When PbSe2 (lead diselenide) [I4/mcm] is calculated with r2SCAN+rVV10, the formation energy is -0.42 eV per atom.
We ran PBE on the O-bridged dimer H–Si(O)(O)–O–Si(CH2)–CH3 at an applied strain of +0.5% and found that its strain plus steric repulsion energy is 1.76 eV per dimer.